compound, system, functional, remark, result
otherwise H-covered diamond(110) surface, "reaction NH2* → NH* + H* (decomposition of an adsorbed fragment; the group's H moves to a surface C atom that is bonded to its site) at two bonded surface atoms (C-NH2 and bare C), simulation cell of area 1.07 nm²", r2SCAN+rVV10, "its k-points omit Γ, so the gap may be too wide", vacuum-referenced highest occupied level of the unreacted slab -3.64 eV; energy of the slab's lowest unoccupied state relative to the vacuum level before reaction -1.43 eV
(101) surface of α-cristobalite SiO2 with 4.9 Q³ silanols per nm², "reaction O-GaMe2* + Me2NNH2 → O-GaMe(NHNMe2)* + CH4 (co-reactant's ligand exchange; following O-H* + GaMe3 → O-GaMe2* + CH4; the grafted Ga is bonded to one O and one OH of the surface), simulation cell of area 1.63 nm²", r2SCAN+rVV10, -, "vacuum-referenced highest occupied level of the reacted slab once any volatile product has desorbed -5.94 eV; E_LUMO of the reacted slab vs. vacuum (any gas-phase product removed) -1.17 eV; outward dipole moment change Δμ per cell after the reaction step, relative to the surface before it, excluding any gas-phase product 0.74 e Å"
H-terminated Si(100)-(2×1) (one H per dimer atom), "etch step (*Si)2(*SiH)Si• + COF2(g) → (*Si)2(*SiH)SiF + COF(g) (the dangling bond taking F from COF2), in-plane cell area of 1.18 nm²", r2SCAN+rVV10, "its k-points omit Γ, so the gap may be too wide", vacuum-aligned HOMO level of the starting slab -5.11 eV; slab LUMO energy vs. vacuum before the reaction step -3.98 eV; vacuum-referenced energy of the slab's highest occupied state after reaction and desorption of any volatile product -5.44 eV
amorphous Si3N4 functionalized with NH2 (4.3/nm²) and NH (4.3/nm²), "etch step (*N)2Si(OH)2 + H2O(g) + H2O(g) → (*N)Si(OH)3 + *NH + H2O(g) (H2O breaking the Si-N back bond, with a second H2O as the proton's relay; once the site has reacted with 1 H2O), fourfold-coordinated Si, initially 1.65/1.66 Å from its O neighbors and 1.74/1.74 Å from its N neighbors, 1.74 Å bond dissociates, 1.16 nm² simulation cell", r2SCAN+rVV10, "its edge-sharing tetrahedra may be unusually reactive; one patch of a glass that a learned potential made; one site of one small amorphous model; the surface is metastable, as it has a lower form", "vacuum-referenced energy of the slab's highest occupied state after reaction and desorption of any volatile product -4.54 eV; slab LUMO energy vs. vacuum after reaction, with any gas-phase product removed -0.85 eV; outward surface dipole change per cell from before to after the step, with any gas-phase product removed -0.01 e Å"
α-Al2O3 (1-102) surface without adsorbates, "etch step *OH + *OH → *O + H2O(g) (H2O forming from OH and a neighbouring OH; once the site has reacted with 2 HCl), in-plane cell area of 1.22 nm²", r2SCAN+rVV10, the initial surface may have a lower form, vacuum-aligned HOMO level of the starting slab -7.36 eV; slab LUMO energy vs. vacuum before the reaction step -2.64 eV
"bare Si0.5Ge0.5(100), with buckled dimers (p(2×2))", "etch step (*Ge)(*GeF)(*Si)SiF → the surface without it + SiF2(g) (SiF2 leaving, with its neighbour's F; once the site has reacted with 1 F2), 1.22 nm² cell", r2SCAN+rVV10, "its k-points omit Γ, so the gap may be too wide; one random arrangement of the alloy", vacuum-aligned HOMO level of the starting slab -5.73 eV; slab LUMO energy vs. vacuum before the reaction step -5.07 eV
hydroxylated m-HfO2(-111) slab carrying 2.3 terminal OH and 2.3 bridging OH groups per square nanometre, "reaction O-H* + O-SiH(NMe2)2* → (O)2SiH(NMe2)* + HNMe2 (later ligand exchange; following O-H* + SiH(NMe2)3 → O-SiH(NMe2)2* + HNMe2; the grafted Si is bonded to one O of the surface), simulation cell of area 1.31 nm²", r2SCAN+rVV10, -, vacuum-referenced highest occupied level of the unreacted slab -5.19 eV; energy of the slab's lowest unoccupied state relative to the vacuum level before reaction -1.62 eV
adsorbate-free AlN(11-20), "neutral Sc atom on Al's site, simulation cell of area 1.07 nm²", r2SCAN+rVV10, "its k-points omit Γ, so the gap may be too wide", "slab HOMO level with Sc in the outermost atomic layer, relative to vacuum -5.61 eV; lowest unoccupied level of the slab with Sc in the top atomic layer, relative to vacuum -1.89 eV; HOMO energy of the slab with Sc in the second atomic layer vs. vacuum -6.11 eV; E_LUMO of the slab with Sc in the second atomic layer, referenced to the vacuum level -2.15 eV"
"non-crystalline Si2N2O with functional groups at areal densities of 1.7 nm⁻² (NH2), 3.4 nm⁻² (OH) and 3.4 nm⁻² (NH)", "etch step (*N)(*O)2Si(OH) + H2O(g) → (*O)2Si(OH)2 + *NH (H2O breaking the Si-N back bond), reacting Si initially has nearest neighbors O at 1.62, 1.63 and 1.63 Å and N at 1.71 Å and loses its bond to the one at 1.71 Å, 1.18 nm² cell", r2SCAN+rVV10, "one patch of a glass that a learned potential made; one site of one small amorphous model; the surface is metastable, as it has a lower form", vacuum-aligned HOMO level of the starting slab -5.75 eV; slab LUMO energy vs. vacuum before the reaction step -1.30 eV; difference in outward supercell dipole between the transition state and the starting surface (TS minus surface) 0.13 e Å; Hirshfeld partial charge on the reacting nitrogen in the transition state -0.30 e
Ge(110):H (1 H per top Ge), "etch step H(g) → H (on the site's own Ge), with the surface's Ge-Ge parted (the first reaction of H• near the Ge-Ge chain bond of (*Ge)(*GeH)2GeH), in-plane cell area of 1.36 nm²", r2SCAN+rVV10, "its k-points omit Γ, so the gap may be too wide", vacuum-aligned HOMO level of the starting slab -4.97 eV; slab LUMO energy vs. vacuum before the reaction step -2.84 eV
(10-10) face of GaN with one F adsorbed on each topmost Ga site and one H on each topmost N site, "etch step *Ga + *NH + HCl(g) + H2O(g) → *Ga-Cl + *NH-H + H2O(g) (HCl splitting its H-Cl bond over Ga and NH, with H2O as the proton's relay), in-plane cell area of 0.99 nm²", r2SCAN+rVV10, -, vacuum-aligned HOMO level of the starting slab -8.09 eV; slab LUMO energy vs. vacuum before the reaction step -5.20 eV; difference in outward supercell dipole between the transition state and the starting surface (TS minus surface) 0.20 e Å
bixbyite-phase In2O3(111) with a hydroxyl coverage of 3.4 bridging OH per nm², "reaction O-H* + SiH2Cl2 → O-SiH2Cl* + HCl (first ligand exchange), simulation cell of area 1.78 nm²", r2SCAN+rVV10, other bonds change too, "vacuum-referenced highest occupied level of the reacted slab once any volatile product has desorbed -6.01 eV; E_LUMO of the reacted slab vs. vacuum (any gas-phase product removed) -4.26 eV; outward dipole moment change Δμ per cell after the reaction step, relative to the surface before it, excluding any gas-phase product -0.26 e Å"
4H-SiC(0001) surface with each topmost Si atom terminated by one H atom, "etch step (*C)Si(OH)3 + H2O(g) + H2O(g) → *CH + H2O(g) + Si(OH)4(g) (H2O breaking the last Si-C back bond, with a second H2O as the proton's relay; once the site has reacted with 2 H2O), in-plane cell area of 0.98 nm²", r2SCAN+rVV10, on the hexagonally stacked one of this polytype's two terraces, vacuum-aligned HOMO level of the starting slab -5.64 eV; slab LUMO energy vs. vacuum before the reaction step -2.83 eV
"clean Si(001)-2×1, with its top layer of P", "neutral In atom on Si's site, 2.36 nm² cell", r2SCAN+rVV10, "its k-points omit Γ, so the gap may be too wide", "highest occupied level of the slab (with In in the ninth atomic layer, relative to vacuum) -5.79 eV; lowest unoccupied level of the slab (with In in the ninth atomic layer, relative to vacuum) -5.68 eV"
bare GaAs(110), "etch step (*As)2(*AsBr)GaBr → the surface without it + GaBr(g) (GaBr leaving; once the site has reacted with 1 Br2), 1.35 nm² cell", r2SCAN+rVV10, "its k-points omit Γ, so the gap may be too wide", "vacuum-aligned HOMO level of the starting slab -5.90 eV; slab LUMO energy vs. vacuum before the reaction step -4.21 eV; vacuum-referenced energy of the slab's highest occupied state after reaction and desorption of any volatile product -5.62 eV; slab LUMO energy vs. vacuum after reaction, with any gas-phase product removed -4.21 eV"
bare Cu2O(111), "etch step Br2(g) → 2 Br (each on 1 Cu), with the surface's Cu-Cu formed, and Cu-Cu and Cu-Cu parted (Br2 breaking its Br-Br bond), 1.24 nm² cell", r2SCAN+rVV10, "the surface is metastable, as it has a lower form", vacuum-aligned HOMO level of the starting slab -5.20 eV; slab LUMO energy vs. vacuum before the reaction step -4.31 eV; change in the slab's outward dipole per simulation cell from the unreacted surface to the products before desorption -0.59 e Å
pristine (110) facet of rutile-phase GeO2, "etch step *GeCl2 + HCl(g) → *GeCl2-Cl + H (on 1 O) (HCl splitting its H-Cl bond; once the site has reacted with 2 HCl), in-plane cell area of 1.07 nm²", r2SCAN+rVV10, sensitive to the slab's thickness, vacuum-aligned HOMO level of the starting slab -7.76 eV; slab LUMO energy vs. vacuum before the reaction step -5.57 eV; difference in outward supercell dipole between the transition state and the starting surface (TS minus surface) -0.14 e Å